Calculated properties

Task: estimate the GGA-PBEsol result for SnO2 (space group #181).
Answer: mean electron effective mass 0.47 m_e
In the lab, SnO2 (P42/mnm) shows an electron mass of 0.3 m_e (density-of-states).

Q: What does PBE+D3(BJ) give for a two-dimensional crystal of Bi2Te3 (space group #166) (2L)?
A: The mean electron effective mass is 0.08 m_e.

Task: estimate the r2SCAN+rVV10 result for a two-dimensional crystal of Mo2S3Se (space group #11) (2L).
Answer: mean electron effective mass 0.55 m_e

Q: What does PW91 give for CsPbBr2Cl (space group #123)?
A: The mean electron effective mass is 0.23 m_e.

Task: estimate the PBE+D3(BJ) result for BiSbO2Br2 (space group #74).
Answer: mean electron effective mass 0.39 m_e

Task: estimate the GGA-PBE result for Ge4Bi3SbTe10 (space group Pm) (remark: doubtful: the k-points may have missed a band edge, or a crossing of bands).
Answer: mean electron effective mass 0.22 m_e

Task: estimate the LAK result for SrHfSi3O9 (space group P-6c2).
Answer: mean electron effective mass 0.52 m_e

Q: What does DFT-LDA give for a sheet of InGaSe2 (space group R3m) (1 layer)?
A: The mean electron effective mass is 0.15 m_e.

Q: What does PBE+D3(BJ) give for a two-dimensional crystal of Bi5SbTe9 (space group #8) (1-layer)?
A: The mean electron effective mass is 0.10 m_e.

Q: What does r2SCAN+D3(BJ) give for zinc-blende CdTe (space group F-43m)?
A: The mean electron effective mass is 0.09 m_e.
When CdTe (F-43m) is measured, the electron mass is 0.11 m_e (298 K).

Q: What does LDA+U give for a two-dimensional crystal of poitevinite (H2CuSO5) (1-layer)?
A: The mean electron effective mass is 3.49 m_e.

Task: estimate the GGA-PBE result for Ca2HfZrTe6 (space group #14) (remark: doubtful: the gap is so narrow that the bands may be inverted).
Answer: mean electron effective mass 0.18 m_e

Task: estimate the GGA-PBEsol result for SnGeSi2O8 (space group Pm).
Answer: mean electron effective mass 0.33 m_e

Q: What does GGA-PBEsol give for Li2TeO4 (space group #63)?
A: The mean electron effective mass is 0.53 m_e.

Q: What does GGA-PBEsol give for Ga7AlSbP2As5 (space group #6) (remark: doubtful: the gap is so narrow that the bands may be inverted)?
A: The mean electron effective mass is 0.04 m_e.

Q: What does r²SCAN give for PbCdSe2 (space group #31) (remark: doubtful)?
A: The mean electron effective mass is 0.31 m_e.